MgAu–6H-SiC(0001) interface; r2SCAN; interface energy E_int 2.14 J/m^2
CuMnAs(001)/Si₃Ge(110) [diamond structure (100)] contact; r²SCAN+rVV10 with HSE06 band edges (remark: this method failed a lab check: a barrier's change between two metals on one substrate); n-type Schottky barrier height 0.62 eV; p-type Schottky barrier height 0.21 eV
WB₂–AlSb(001) interface; r²SCAN with HSE06 band edges (remark: this method failed its lab check); n-type Schottky barrier height 0.89 eV; p-type Schottky barrier height 0.68 eV
CoTi/amorphous HfSiO₄; r²SCAN with HSE06 band edges (remark: a learned potential made the glass; doubtful); p-type Schottky barrier height 4.708 eV
Pd₂B–Ge(001) interface; r2SCAN; interface energy E_int 0.28 J/m^2
YS on GaN(000-1); r2SCAN; interface energy E_int 0.75 J/m^2
CaO(100) deposited on MgTa₂O₆(100); r²SCAN+rVV10; ideal work of separation (W_sep) 0.40 J/m^2; shortest distance across the interface 2.61 angstrom; interface dipole potential step ΔV -0.49 eV
Ga in place of Si at the interface of TiSi(101) on Si(001), 1.69×10¹⁴ per cm²; HSE06 (remark: a nearly equal site gives another shift; an idealized interface; the same calculation in r2SCAN failed its lab check); Schottky barrier height for electrons, φ_Bn 0.56 eV; barrier height for hole injection from the contact 0.60 eV
Mg₂Cu–c-BN(001) interface; r2SCAN; interface energy E_int 3.83 J/m^2
Pt2Ge on GaN(0001); r²SCAN with HSE06 band edges (remark: this method failed its lab check); n-type Schottky barrier height 0.88 eV; p-type Schottky barrier height 2.27 eV
Ga₀.₃₁₂₅In₀.₆₈₇₅P/In₀.₈₇₅Ga₀.₁₂₅As₀.₇₅P₀.₂₅ heterostructure grown on InP(001); HSE06 + SOC; CBM of In0.875Ga0.125As0.75P0.25 relative to Ga0.3125In0.6875P -0.420 eV; VBM of Ga0.3125In0.6875P relative to In0.875Ga0.125As0.75P0.25 -0.301 eV; calculated bandgap of Ga0.3125In0.6875P 1.329 eV; calculated bandgap of In₀.₈₇₅Ga₀.₁₂₅As₀.₇₅P₀.₂₅ 0.609 eV
film of Al(111) on NaF(001); r²SCAN+rVV10 with HSE06 band edges; n-type Schottky barrier height 2.58 eV